{"compound": "amorphous SiO2 with 4.1 OH per nm²", "system": "reaction BuPO3H2 → O2P(OH)Bu* + H* (by O-H scission, opening one of the surface's Si-O bonds; BuPO3H2 = butylphosphonic acid), 1.45 nm² cell, gas at 10 Pa", "method": "transition-state theory on rev-vdW-DF2//r2SCAN+rVV10", "remark": "this method missed its lab check on sticking probabilities; an unconfirmed saddle; one patch of a glass that a learned potential made; the slab has a lower form; with estimated vibrations", "log10 of the rate constant of the reaction from the adsorbed state in s⁻¹ (250 °C)": 7.3}